Calculated properties

PET-OMAD-S (machine-learned potential) run on Ag3CsBr4 (Pm-3m) (remark: doubtful: the cell and its end members may not have kept one structure) finished: energy of mixing from AgBr and CsBr in the Fm-3m structure = 269.2 meV/atom
LDA run on AgCsBr2 (P4/mmm) (remark: doubtful: the cell and its end members may not have kept one structure) finished: energy of mixing from AgBr and CsBr in the Fm-3m structure = 327.3 meV/atom